DFT results

formula & space group & system & functional & remark & result \\
\hline
wurtzite GaN & P63mc & interstitial Ta, charge +3 & r²SCAN & metastable, as the same atoms form a lower defect & net atomic charge from Bader analysis for one Ga atom 1.2 Å from the center of the defect 0.86 e; net atomic charge from Bader analysis for one N atom 1.8 Å from the center of the defect -1.60 e; N Bader charge averaged over 2 atoms located 2.1 Å from the center of the defect -1.59 e; Ga Bader charge averaged over 2 atoms located 2.6 Å from the center of the defect 1.59 e; N Bader charge averaged over 2 atoms located 2.8 Å from the center of the defect -1.62 e; Ga Bader charge averaged over 2 atoms located 2.9 Å from the center of the defect 1.56 e \\
β-Ga$_2$O$_3$ & C2/m & Si$_{Ga}$-Li$_{Ga}$ complex, charge -1, on the Ga site with 4 O at 1.84 to 1.87 Å and the Ga site with 6 O at 1.94 to 2.07 Å & r²SCAN & - & average Bader charge of 2 Ga atoms 4.0 Å from the defect center (higher-valued of 2 types at that distance) 2.00 e; net atomic charge from Bader analysis for one Ga atom 4.5 Å from the center of the defect 2.00 e \\